DFT results

Formula & Space group & System & Functional & Remark & Result \\
\hline
tetragonal Sc$_{5}$GeTe$_{4}$ & I4/m & (100)-oriented surface, film thickness 9.1 Å & HSE06 hybrid DFT & doubtful: it includes the strain energy of another functional's geometry & surface energy 0.81 J/m² \\
SnGe3 & C2 & neutral Ge vacancy (site 3 of 5), 36-atom cell, Sn-rich & r2SCAN meta-GGA & - & E$_{f}$ 2.36 eV \\
tetragonal Pd$_{3}$MnS$_{4}$ & P4$_{2}$/m & - & DFT (PBEsol) & - & formation enthalpy -0.42 eV atom⁻¹ \\
orthorhombic TiTaO$_{4}$ & Cmm2 & Pt substitutional on Ti (PtTi) (site 2 of 3), 1-in-6 replacement & DFT (PBEsol) & doubtful & substitution energy 6.14 eV \\
LaTl5S4 & P-1 & neutral Li interstitial, 30-atom cell & HSE06 hybrid DFT & - & theoretical largest energy gap near the Fermi level 1.082 eV; theoretical energy gap between occupied and unoccupied states 0.000 eV \\
rhombohedral CaB$_{2}$GeO$_{6}$ & R$\bar{3}$ & Cr substitutional on Ge (CrGe), 1-in-4 replacement & HSE06 hybrid DFT & - & theoretical largest energy gap near the Fermi level 2.596 eV; theoretical energy gap between occupied and unoccupied states 2.596 eV; M$_{tot}$ per cell 2 μ_B; maximum site-projected spin moment 1.806 μ_B \\
trigonal RuNiSi & P3m1 & Pt substitutional on Ru (PtRu) (next to 5 Ni, 3 Ru and 6 Si), with 8.33% platinum & DFT (PBEsol) & - & DOS near E$_{F}$ (about ±0.4 eV) 0.595 states/eV per atom \\
tetragonal Hf$_{3}$Ge$_{2}$ & P4/mbm & Ca substitutional on Hf (CaHf) (4-fold site), 1-in-18 replacement & BLYP & - & DOS near E$_{F}$ (about ±0.4 eV) 0.647 states/eV per atom \\
Bi2S2Se & - & neutral Bi-on-S antisite in a sheet, 35-atom cell & HISS & - & theoretical largest energy gap near the Fermi level 1.053 eV; theoretical energy gap between occupied and unoccupied states 0.296 eV; M$_{tot}$ per cell 1 μ_B; maximum site-projected spin moment 0.315 μ_B \\
trigonal YScSe$_{2}$ & P$\bar{3}$m1 & (11$\bar{2}$0)-oriented surface, film thickness 9.5 Å & HSE06 hybrid DFT & doubtful: it includes the strain energy of another functional's geometry & surface energy 0.94 J/m² \\
tetragonal MgSc$_{2}$Au & P4/mmm & Mn substitutional on Mg (MnMg), 1-in-8 replacement & r2SCAN+rVV10 & - & substitution energy 0.52 eV \\
rhombohedral Ni$_{3}$Sn$_{4}$ & R$\bar{3}$m & (0001)-oriented surface, film thickness 8.7 Å & HSE06 hybrid DFT & doubtful & WF 3.83 eV \\